Formula  Case  Functional  Remark  Local magnetic moment in the atomic spheres of the F at 7.32 fs [μ_B]  Local magnetic moment in the atomic spheres of the F at 15.6 fs [μ_B]  Local magnetic moment in the atomic spheres of the F at 23.72 fs [μ_B]  Local magnetic moment in the atomic spheres of the F at 35.4 fs [μ_B]  Local magnetic moment in the atomic spheres of the F at 49.33 fs [μ_B]  Local magnetic moment in the atomic spheres of the F at 62.14 fs [μ_B]
(110)-oriented molybdenum with 4.8 × 10¹⁴ fluorine atoms/cm² added to its bare surface  recoil ejection of F from the surface, outward normal impulse on an outermost fluorine atom bound to the surface via 3 molybdenum neighbors, recoil energy 5.613 eV, one trajectory in a 0.84 nm² simulation cell at 0 K  r2SCAN molecular dynamics  the fragment may still share charge with the slab where its flight was stopped  0.00  0.00  0.00  0.00  0.39  0.45